Calculated properties

CaNb$_{2}$Pt$_{2}$ (space group Fmmm); PET-OMAD-S (machine-learned potential) (remark: doubtful: it relaxed to a cell whose proportions differ from the given one's by over 8%); incompressibility 136 GPa
Co$_{3}$PdNi (space group Cmcm); MACE-MPA-0 (machine-learned potential); incompressibility 186 GPa